Calculated properties

amorphous SiO2 with 4.1 OH/nm², reaction WF6 → WF5* + F* at a full inhibitor layer of (dimethylamino)trimethylsilane (bound by SiMe3(NMe2) + H* → SiC3H9* + C2H7N; 2.8 per nm²), 1.45 nm² supercell by ωB97M-V//r2SCAN+rVV10 (remark: not checked against measurements; one patch of a glass that a learned potential made; the slab has a lower form) → adsorbed-product state energy with respect to the isolated reactants 0.43 eV